{"formula": "MgIn2GeN4", "sg": "Pc", "xc": "r2SCAN+rVV10", "shear modulus [GPa]": 72, "Young's modulus [GPa]": 186}
{"formula": "Y3InO", "sg": "Pm-3m", "xc": "r2SCAN", "shear modulus [GPa]": 51, "Young's modulus [GPa]": 127}
{"formula": "HgZnSeS", "sg": "R3m", "xc": "r2SCAN+rVV10", "shear modulus [GPa]": 20, "Young's modulus [GPa]": 54}
{"formula": "ZrNiBC", "sg": "P4/nmm", "xc": "r2SCAN", "shear modulus [GPa]": 121, "Young's modulus [GPa]": 309}
{"formula": "TlMgF3", "sg": "P63/mmc", "xc": "r2SCAN", "shear modulus [GPa]": 34, "Young's modulus [GPa]": 87}
{"formula": "Pd9GaSn2", "sg": "I4mm", "xc": "r2SCAN", "shear modulus [GPa]": 49, "Young's modulus [GPa]": 133}
{"formula": "CaHf3N4", "sg": "P63/mmc", "xc": "PBEsol", "shear modulus [GPa]": 152, "Young's modulus [GPa]": 371}
{"formula": "Ta2NbC2", "sg": "R-3m", "xc": "r2SCAN", "shear modulus [GPa]": 173, "Young's modulus [GPa]": 430}
{"formula": "Hf2CoIn", "sg": "C2/m", "xc": "r2SCAN+rVV10", "shear modulus [GPa]": 51, "Young's modulus [GPa]": 133}
{"formula": "CaLu2O4", "sg": "Pnma", "xc": "r2SCAN", "shear modulus [GPa]": 75, "Young's modulus [GPa]": 187}
{"formula": "Ce2O2Te", "sg": "I4/mmm", "xc": "r2SCAN", "shear modulus [GPa]": 36, "Young's modulus [GPa]": 92}
{"formula": "YCu2Te3", "sg": "C2/m", "xc": "r2SCAN+rVV10", "shear modulus [GPa]": 14, "Young's modulus [GPa]": 36}
{"formula": "InGaAsP", "sg": "R3m", "xc": "r2SCAN+rVV10", "shear modulus [GPa]": 38, "Young's modulus [GPa]": 98}
{"formula": "Ti4Ta2C5", "sg": "C2/m", "xc": "r2SCAN", "shear modulus [GPa]": 170, "Young's modulus [GPa]": 410}
{"formula": "hexagonal Y2O3", "sg": "P-3m1", "xc": "r2SCAN", "shear modulus [GPa]": 52, "Young's modulus [GPa]": 141, "measured": "Y2O3 (Ia-3): Young's modulus = 171.5 GPa; Y2O3 (cubic, Ia-3): shear modulus = 65.5 GPa (polycrystal, 298 K, resonance)"}
{"formula": "Sr23BeHf4O32", "sg": "Cm", "xc": "PBEsol", "shear modulus [GPa]": 53, "Young's modulus [GPa]": 133}